Simulation summary

- the reaction HCHO* → HCO* + H* on Si-terminated CoSi2(111): optB88-vdW//rev-vdW-DF2 (remark: the same calculation in rev-vdW-DF2 missed its lab check) activation barrier from the adsorbed reactant 0.76 eV, energy of the transition state relative to the gas-phase reactant -0.47 eV
- the reaction AlFI* → AlF* + I* on Al-terminated Al3Ta(110): rev-vdW-DF2 (remark: this method missed its lab check; the saddle has no imaginary mode on a rigid slab) activation barrier from the adsorbed reactant 0.60 eV
- HCO(ads) → CH(ads) + O(ads) on Si-terminated tetragonal MoSi₂(112): RPBE//rev-vdW-DF2 activation barrier from the adsorbed reactant 0.79 eV
- CNCO* → CN* + CO* on Co(0001): r²SCAN+rVV10//rev-vdW-DF2 (remark: the same calculation in rev-vdW-DF2 missed its lab check) activation barrier from the adsorbed reactant 0.12 eV
- reaction AlH(dmap)* → AlH* + dmap* on Al-terminated θ-CuAl2(001), dmap: 1-dimethylamino-2-propoxide: optB88-vdW//rev-vdW-DF2 (remark: the same calculation in rev-vdW-DF2 missed its lab check; DFT didn't follow the whole path) activation barrier from the adsorbed reactant 1.15 eV
- SiCH₃* dissociation to CH₃* and Si* on NiSi(111) with mixed Ni/Si termination: rev-vdW-DF2 (remark: this method missed its lab check) activation barrier from the adsorbed reactant 1.18 eV
- the reaction cyclo[C(CH2CH3)(SiI2)CHCHCHCH]* → cyclo[C(CH2CH3)(SiI)CHCHCHCH]* + I* on Ru/Si-terminated CsCl-type RuSi(110): optB88-vdW//rev-vdW-DF2 (remark: the same calculation in rev-vdW-DF2 missed its lab check) activation barrier from the adsorbed reactant 0.37 eV
- elementary step AlBrCl* → AlCl* + Br* on the Al-terminated (110) surface of γ-TiAl: optB88-vdW//rev-vdW-DF2 (remark: the same calculation in rev-vdW-DF2 missed its lab check) activation barrier from the adsorbed reactant 0.26 eV
- the reaction cyclo[CH2CH2CH2CH2CH2]* → cyclo[CH2CH2CH2CH2CH]* + H* on Al/Co-terminated CoAl(110): RPBE//rev-vdW-DF2 (remark: the reactant is unbound in this method, so this means little) activation barrier from the adsorbed reactant 0.83 eV
- reaction TiCp(NH)Cl* → TiCpNCl* + H* on N/Ti-terminated TiN(100): optB88-vdW//rev-vdW-DF2 (remark: the same calculation in rev-vdW-DF2 missed its lab check) activation barrier from the adsorbed reactant 1.54 eV
- reaction SiFN(CH₃)₂* → N(CH₃)₂* + SiF* on Si-terminated MnP-type RhSi(011) (axes b < a < c): optB88-vdW//rev-vdW-DF2 (remark: the same calculation in rev-vdW-DF2 missed its lab check) activation barrier from the adsorbed reactant 0.67 eV
- the reaction CH3C* → CH3* + C* on N-terminated ε-TaN(10-11): rev-vdW-DF2 (remark: this method missed its lab check) activation barrier from the adsorbed reactant 1.75 eV
- the reaction MoOF3* → MoOF2* + F* on Mo(321): rev-vdW-DF2 (remark: this method missed its lab check) activation barrier from the adsorbed reactant 0.07 eV
- carbon-depositing step CCO* → CO* + C* on the (101̄5) face of ruthenium: RPBE//rev-vdW-DF2 activation barrier from the adsorbed reactant 0.44 eV
- the reaction AlH(N(CH3)2)* → AlH* + N(CH3)2* on Al-terminated RuAl(100): RPBE//rev-vdW-DF2 activation barrier from the adsorbed reactant 1.05 eV
- MoO(HCl)(NH₂)Cl* → MoO(NH₂)Cl* + HCl* on the Mo/N-terminated β-Mo₂N(001) surface: RPBE//rev-vdW-DF2 activation barrier from the adsorbed reactant 0.27 eV